compound & space group & system & theory & calculated band-gap energy [eV] \\
\hline
Al₃ZnNi₄(110) surface & P4/mmm, #123 & 10.1 Å film & DFT (PBEsol) & 0.00 \\
ScGa & Cmcm & (100) surface, 11.9 Å film & HISS & 0.00 \\